First-principles data

crystal  symmetry  system  theory  remark  result
B1 Ca3 O3 Sb1  No. 194  Be substitutional on B  r²SCAN with HSE06 band edges  further charges may be stable  (-/0) thermodynamic transition level above the valence band edge 0.47 eV; (-/0) thermodynamic transition level below the conduction band edge 2.42 eV
Mo2 O9 Zn3  No. 11  antisite Mo on the Zn sublattice, site 2e at 0.35 0.25 0.2  DFT-HSE06  further charges may be stable  (3+/4+) thermodynamic transition level above the valence band edge 0.22 eV; (3+/4+) thermodynamic transition level below the conduction band edge 4.27 eV; (2+/3+) thermodynamic transition level above the valence band edge 1.12 eV; (2+/3+) thermodynamic transition level below the conduction band edge 3.37 eV; (+/2+) thermodynamic transition level above the valence band edge 2.36 eV; (+/2+) thermodynamic transition level below the conduction band edge 2.13 eV
As2 Ca1 Ga2  No. 194  Te substitutional on As  DD-RSH-CAM  -  (0/+) thermodynamic transition level above the valence band edge 0.48 eV; (0/+) thermodynamic transition level below the conduction band edge 0.01 eV
Ba2YGaTe5  Cmc21  Ga vacancy  DFT-HSE06  -  (-/+) thermodynamic transition level above the valence band edge 0.71 eV; (-/+) thermodynamic transition level below the conduction band edge 0.37 eV
Ge5Si11  P1  P on Ge's site, site 1a at 0.0 0.87 0.37  DFT-HSE06  further charges may be stable  (0/+) thermodynamic transition level above the valence band edge 1.05 eV; (0/+) thermodynamic transition level below the conduction band edge 0.02 eV
zircon-type hafnium silicate  -  Al-P pair (Al_Si–P_Si)  DFT-HSE06  Al_Si–P_Si(-2) has rearranged away from the named sites  (2-/0) thermodynamic transition level above the valence band edge 5.96 eV; (2-/0) thermodynamic transition level below the conduction band edge 1.28 eV
Y6TeO12  R-3  N on O's site, site 18f at 0.04 0.18 0.89  DFT-HSE06  -  (0/+) thermodynamic transition level above the valence band edge 1.04 eV; (0/+) thermodynamic transition level below the conduction band edge 3.71 eV; (-/0) thermodynamic transition level above the valence band edge 2.01 eV; (-/0) thermodynamic transition level below the conduction band edge 2.74 eV
orthorhombic bismuth tantalate  -  interstitial O  DFT-HSE06  -  (+/2+) thermodynamic transition level above the valence band edge 0.65 eV; (+/2+) thermodynamic transition level below the conduction band edge 3.81 eV; (0/+) thermodynamic transition level above the valence band edge 1.19 eV; (0/+) thermodynamic transition level below the conduction band edge 3.26 eV; (2-/0) thermodynamic transition level above the valence band edge 2.28 eV; (2-/0) thermodynamic transition level below the conduction band edge 2.17 eV